{"formula": "surface step Hf(NH)Cl2* + H* → Hf(NH)Cl* + HCl* on the Hf/N-terminated (100) face of HfN", "xc": "harmonic transition-state theory on r2SCAN+rVV10//rev-vdW-DF2", "remark": "the same calculation in rev-vdW-DF2 missed its lab check on barriers; the path's real top is probably higher; a lower minimum lies just before the saddle; only an estimate, as no saddle converged; a reactant or product has no intact minimum", "200 °C forward rate constant per site at unit coverages, log10(k/s⁻¹)": -21.5, "300 °C forward rate constant per site at unit coverages, log10(k/s⁻¹)": -15.4, "400 °C forward rate constant per site at unit coverages, log10(k/s⁻¹)": -11.0}
{"formula": "ScF3(100), fivefold site", "case": "ligand transfer F* + TiCl4 → Cl* + TiFCl3, which hands Cl to a top Sc atom (originally bonded to 5 F; already with 2 Cl in place of as many F), 1.62 nm² cell", "xc": "HSE06-D3(BJ)//r2SCAN+rVV10", "remark": "not checked against measurements; other bonds change too", "overall reaction energy, separated reactants to separated products [eV]": -0.31, "reaction energy before product desorption, relative to the separated reactants [eV]": -0.95, "desorption energy of the volatile product [eV]": 0.64}
{"formula": "hawleyite (cadmium(II) sulfide)", "case": "Sc on the Cd site", "xc": "r2SCAN", "scandium Bader net charge at a total defect charge of +1 [e]": 1.87}
{"formula": "elemental silicon", "case": "Si self-interstitial, net spin 0 μB at charge +2 and 1 μB at charge +1", "xc": "r2SCAN", "remark": "one charge is never the lowest (negative U); from an extrapolated curve; such values missed their lab check", "ΔE_rel at q = +1, initial geometry q = +2 [eV]": 0.23, "S (q = +1, from the q = +2 geometry)": 13}
{"formula": "a-Ga-Zn-O (cation ratio Ga:Zn = 2:1)", "case": "O atom (bonded to 2 Ga and 1 Zn; 3.73 Å from the defect) at an O vacancy (charge +2; the missing O was bonded to 3 Ga and 1 Zn; nearest metals Ga at 2.4 Å, Ga at 2.4 Å, Ga at 2.5 Å, Zn at 2.7 Å and Zn at 3.0 Å)", "xc": "r2SCAN", "remark": "not checked against measurements; a learned potential made the glass; includes a lasting rearrangement of the glass; without the cell's charged background, about 0.2 eV higher per unit of positive charge; with the core hole its sign may differ", "initial-state ΔBE(O 1s) vs. the O mean in the defect-free film [eV]": -0.12, "O 1s binding energy shift in the initial-state approximation, relative to the same atom without the defect [eV]": -0.06}
{"formula": "the reaction Ru(C6H6)(chd)* → Ru(cyclo[CCHCHCHCHCH])(chd)* + H* on Ru(10-15)", "case": "chd: 1,3-cyclohexadiene", "xc": "r2SCAN+rVV10//rev-vdW-DF2", "remark": "the same calculation in rev-vdW-DF2 missed its lab check; an adsorbate's ring lies on the surface, and has nearly left its metal", "forward barrier E_a,fwd, referenced to the adsorbed reactant [eV]": 0.24}
{"formula": "the transition state in the aqueous oxidation of the Ge-Ge bond of GeH2(GeH3)-GeH3 (a cluster model of germanium) by H2O2", "case": "1 further explicit water, etchant at 1 mol/L, one-step oxidation; at this point: 2 Ge-O bonds form, Ge-Ge breaks and O-O breaks", "xc": "ωB97M-V/SMD//B3LYP-D4", "WBI of the Ge–Ge bond to the leaving group": 0.82, "IAO partial charge of the central Ge [e]": 0.24, "IAO atomic charge on the departing Ge atom [e]": 0.32, "Wiberg index for the partially formed Ge-O bond": 0.21}
{"formula": "bare α-Al2O3(0001)", "case": "Cl atom (bonded to Al of the surface; one of 2 alike) of reacted WOCl4 (split into Cl2OW (on Al and O) and 2 × Cl (on Al)), coverage 0.73 per nm²", "xc": "HSE06 ΔSCF on r2SCAN+rVV10 geometries", "remark": "its lab check passed, but had no case like this; other products may be lower", "E_B(Cl 2p3/2) (adsorbate-free surface E_vac = 0, calibrated to one experimental line) [eV]": 202.95}
{"formula": "Al at the Σ5 (310)[001] symmetric tilt grain boundary in bcc W", "case": "substituting for W, 1.26 solute atoms per nm²", "xc": "LAK + Landauer transport", "remark": "the same calculation in r2SCAN missed its lab check on pure metals' clean boundaries; may not be converged", "increase in resistance-area product over the clean boundary [fΩ m²]": 0.23, "resistance–area product (RA) [fΩ m²]": 1.52, "R̄ [%]": 53.7, "specific Landauer conductance (per unit area) [×10¹⁵ S/m²]": 0.3542}
{"formula": "aluminium nitride", "case": "O on the N site next to Ti on the Al site, charge 0, spin 1, about Cs symmetry, nucleus: Al with 4 N at 1.85 to 1.92 Å, 2.98 Å from the atom with the most spin, mean of 2 alike", "xc": "r2SCAN on HSE06 geometries", "remark": "the isotropic part lacks core polarization", "²⁷Al isotropic hyperfine coupling constant [MHz]": 7.63, "axial part b of the aluminum-27 hyperfine interaction (A∥ = A_iso + 2b) [MHz]": 0.40}
{"formula": "gaseous RuBr(CO)2", "case": "name: bromodicarbonylruthenium", "xc": "G0W0@ωB97X-D3(BJ)//ωB97X-D3(BJ)", "remark": "not checked against measurements", "binding energy of occupied level 13, counted from the highest, with levels of like energy grouped [eV]": 16.5, "binding energy of occupied level 14, counted from the highest, with levels of like energy grouped [eV]": 17.0, "binding energy of occupied level 15, counted from the highest, with levels of like energy grouped [eV]": 19.6, "binding energy of occupied level 16, counted from the highest, with levels of like energy grouped [eV]": 23.0, "binding energy of occupied level 17, counted from the highest, with levels of like energy grouped [eV]": 35.4}
{"formula": "a-Ga-Zn-O (cation ratio Ga:Zn = 1:1)", "case": "O atom (neighbours Ga at 1.84 Å (which has 5 O), Ga at 1.88 Å (4 O), Zn at 1.96 Å (4 O)), defect-free, quenched sample 3, 1 eV broadening, energy scale calibrated to ZnO's measured peak", "xc": "r2SCAN with a full core hole", "remark": "such values missed their lab check; a learned potential made the glass", "photon energy at which the O K-edge absorption cross section first reaches 0.25 Mb [eV]": 532.05, "absorption-weighted mean photon energy ⟨E⟩ at the O K edge from 528 to 548 eV [eV]": 539.15, "O K-edge XANES peak energy (peak 1 of 4) [eV]": 533.9, "E_peak (O K-edge XAS, 2nd of 4 peaks) [eV]": 538.1, "energy of the 3rd of 4 peaks in the O K-edge XAS spectrum [eV]": 541.7, "photon energy of the 4th of 4 absorption maxima at the oxygen K edge [eV]": 547.2}
{"formula": "amorphous InGaZnO_x (In/Ga/Zn molar ratio 1/4/1)", "case": "mean spectrum of 8 random O atoms, defect-free, quenched sample 5, 1 eV broadening, energy scale calibrated to ZnO's measured peak", "xc": "r2SCAN with a full core hole", "remark": "such values missed their lab check; a learned potential made the glass", "photon energy at which the O K-edge absorption cross section first reaches 0.25 Mb [eV]": 532.37, "absorption-weighted mean photon energy ⟨E⟩ at the O K edge from 528 to 548 eV [eV]": 538.60, "O K-edge absorption peak energy (single peak) [eV]": 534.5}
{"formula": "reactant complex of the gas-phase oxidative addition Rh(EtCp)(CO) + HI → RhH(EtCp)I(CO)", "case": "singlet", "xc": "ωB97M-V//ωB97X-D3(BJ)", "remark": "not checked against measurements", "ΔH_298 with respect to the isolated reactants [kJ/mol]": -92.9}
{"formula": "low-density a-InGaZnO4 model with ρ = 4.75 g·cm⁻³", "case": "Zn atom (bonded to 3 O and 1 H; to 4 O without the defect; 1.87 Å from the defect) at an O vacancy holding two H (charge 0; as two H on metals; the missing O was bonded to 1 In and 3 Zn; nearest metals Zn at 1.8 Å, In at 1.9 Å, Zn at 2.0 Å, Zn at 3.2 Å and Zn at 3.2 Å)", "xc": "LAK on r2SCAN geometries", "remark": "such values missed their lab check; a learned potential made the glass; includes a lasting rearrangement of the glass", "nuclear quadrupole coupling constant C_Q of ⁶⁷Zn [MHz]": -34.0}
{"formula": "clean (0001) surface of cobalt", "case": "C atom (bonded to 2 H, O and C) of intact adsorbed BuOH, coverage 1.19 per nm²", "xc": "r2SCAN on r2SCAN+rVV10 geometries", "Bader charge on C in the ground state [e]": 0.44, "QTAIM charge of C in the presence of the core hole, including the hole's charge [e]": -0.63, "gain in QTAIM electron population of the adsorbate due to the core hole (exaggerates the charge transfer)": 0.41}